| crystal | space group | functional | result |
|---|---|---|---|
| Cs2PbS3 | P-1 | DFT-r2SCAN | average volume per atom 38 Å^3/atom |
| (11-21) hexagonal Ba3TiSnS7 surface | P6_3 | r2SCAN+rVV10 | surface energy per unit area 0.7 J/m2 |